DFT results

- SrAg [Pnma]: r2SCAN meta-GGA ħΩ_p 3.5 eV, v_F,rms 0.52 ×10⁶ m/s, spin-summed Fermi-level DOS 0.54 per eV per atom, electron-phonon coupling strength 0.20, electron-phonon coupling parameter for transport 0.20, energy below which phonons contribute 50% of the transport coupling constant λ_tr 9.3 meV